First-principles data

1. decomposition of molecularly adsorbed CO to surface-bound C and O on the iridium (211) face with a pre-existing O adlayer of 3.7 atoms/nm², 1.09 nm² surface supercell: harmonic transition-state theory on r²SCAN+rVV10//rev-vdW-DF2 (remark: the same calculation in rev-vdW-DF2 missed its lab check on clean surfaces' barriers) log10 of the rate constant of the forward reaction in s⁻¹ at 200 °C -16.3, log10 of the rate constant of the forward reaction in s⁻¹ at 300 °C -11.4, log10 of the rate constant of the forward reaction in s⁻¹ at 400 °C -7.9, log10 of the reverse reaction rate per site in s⁻¹ at unit coverages and 300 °C 5.9, log10 of the reactive sticking coefficient at 300 °C, neglecting site blocking by the layer -8.0
2. 6.25 cat.% Al + 3.12 cat.% Ge co-doped tetragonal ZrO<sub>2</sub> (P42/nmc) with compensating O vacancies on 1.56% of O sites, fully relaxed, single Zr<sub>29</sub>Al<sub>2</sub>GeO<sub>63</sub> SQS: HSE06 (remark: the same calculation in r2SCAN+rVV10 missed its lab check; the tetragonal cell is distorted, and is tetragonal only on average) average clamped static dielectric constant 33.7, smallest eigenvalue of the static ε<sub>r</sub> tensor at zero strain change 20.3, intermediate principal component of the static permittivity tensor (clamped) 37.6, largest principal static dielectric constant at fixed strain 43.4
3. bond-breaking step that turns adsorbed SiH<sub>2</sub>N(CH<sub>3</sub>)<sub>2</sub> into adsorbed SiHN(CH<sub>3</sub>)<sub>2</sub> plus hydrogen adatom on Ni/Si-terminated NiSi(111): rev-vdW-DF2 (remark: this method missed its lab check; the surface itself rearranges) activation barrier relative to the adsorbed reactant 0.66 eV
4. clean W(110) vs. a-Si<sub>3</sub>N<sub>4</sub>, σ(NH<sub>2</sub>) = 4.3 nm⁻², σ(NH) = 4.3 nm⁻², initial uptake of tetraisopropoxohafnium after the inhibitor bis(dimethylamino)dimethylsilane (100 Pa; a layer with a one-molecule gap in each cell wherever it stays), precursor supplied at 10 Pa: transition-state theory on rev-vdW-DF2//r²SCAN+rVV10 (no better than guessing on published processes) (remark: this method missed its lab check on sticking probabilities; first steps on ideal surfaces, not a film's selectivity; one patch of a glass that a learned potential made; the limits are for a further step that takes 1 s or no time; the slab has a lower form; this approach missed its lab check on selectivity; uptake on W(110) may be too high) lower bound on log10 of the ratio of uptake rates, W(110) to Si<sub>3</sub>N<sub>4</sub>, at 350 °C -2.2, upper limit of log10 of the uptake rate on W(110) over that on Si<sub>3</sub>N<sub>4</sub> at 350 °C 2.9
5. gas-phase dissociation SnMe2Et → SnMeEt + CH3: B2GP-PLYP-D3(BJ)//ωB97X-D3(BJ) (remark: not checked against measurements) bond dissociation energy D_0 1.59 eV
6. amorphous multicomponent oxide with In, Ga and Zn cations in a mole ratio of 3:1:1, In atom (with a share of the trapped electrons; neighbours O at 2.06, 2.07, 2.18 and 2.18 Å; nearest metal In at 2.72 Å; 2.48 Å from the defect) at interstitial H (charge -1; as a hydroxyl; nearest metals Ga at 2.3 Å, In at 2.5 Å, In at 2.5 Å, In at 2.8 Å and Ga at 2.9 Å): HSE06 ΔSCF on r²SCAN geometries (remark: not checked against measurements; a learned potential made the glass; it may ionize in a larger cell; metals trap two of the electrons, and in HSE06 such forms are almost never as stable as charge +1; includes a lasting rearrangement of the glass; without the cell's charged background, about 0.2 eV higher per unit of positive charge) In 3d core-level binding energy shift relative to the In average in the defect-free film -0.69 eV
7. CH<sub>3</sub>CH<sub>2</sub>OH* → CH<sub>3</sub>CH<sub>2</sub>O* + H* on Cu(111): harmonic transition-state theory on rev-vdW-DF2 (remark: this method missed its lab check on barriers) log10 of the rate constant of the forward reaction in s⁻¹ at 200 °C 2.8, log10 of the rate constant of the forward reaction in s⁻¹ at 300 °C 4.6, log10 of the rate constant of the forward reaction in s⁻¹ at 400 °C 5.8, log10 of the reverse reaction rate per site in s⁻¹ at unit coverages and 300 °C 3.9, common logarithm of the reaction probability per molecule striking the surface from the gas at 300 °C -7.5
8. H_i close to the Si(001)–HfO<sub>2</sub> boundary, 0.6 Å into the Si from interface 1, the upper (001) face of Si against HfO2, bonded to 1 O at charge +1, bonded to 1 Hf + 1 Si at charge -1: HISS (remark: one site in one model; shallow levels aren't counted; its depth differs with its charge) stable charge state throughout the Si band gap 1 e
9. hydrogen incorporated interstitially at the coincidence phase boundary between (111)-oriented CoSi<sub>2</sub> and (111)-oriented cubic (3C) SiC with each terminated by Si, 1 solute per 1.10 nm², 9:13 surface unit cell match, twist angle 13.9°, SiC strain 1.5% and 1.5%: RPBE (remark: the same calculation in r2SCAN missed its lab check; an idealized interface, with no sites tried inside the SiC; includes a transfer of charge that parted faces wouldn't have) ΔW<sub>sep</sub> per solute atom (Rice-Wang), solute on the SiC fracture surface, negative for embrittlement -1.34 eV
10. reduced-density amorphous InGaZnO<sub>4</sub> (ρ = 5.53 g cm⁻³), H atom (neighbours In at 1.97 Å (which has 4 O), In at 1.98 Å (5 O), In at 2.40 Å (4 O); nearest O at 2.43 and 2.50 Å) at an O vacancy holding one H (charge 0; as H on metal; the missing O was bonded to 3 In and 1 Zn; nearest metals In at 1.8 Å, Zn at 2.2 Å, In at 2.5 Å, In at 2.7 Å and In at 2.8 Å): r²SCAN (remark: a learned potential made the glass; it may ionize in a larger cell; this form is never the stable one in HSE06) spin-up minus spin-down s-electron count in the atomic PAW sphere 0.018 electrons
11. HfO<sub>2</sub> (amorphous) contacted on both sides by Ti<sub>3</sub>AlC(001), Al atom (bonded to 8 Ti at 2.65 to 2.92 Å; in the electrode's outer plane) in a stack: LAK ΔSCF on r²SCAN geometries (remark: atoms' shifts narrowly missed their lab check; one small model of the interface; the stack's own moments are left out) aluminum 2p photoelectron binding energy E<sub>b</sub> below the Fermi level, calibrated to one experimental reference line 71.74 eV
12. gas-phase reaction TaCl5 + H2S → TaCl4(SH) + HCl: ωB97M(2)//PBE0-D3(BJ) (remark: not checked against measurements; the barrier from the reactants' complex may be much higher) one-step barrier height in enthalpy at 298 K with respect to the free reactants 25.6 kJ/mol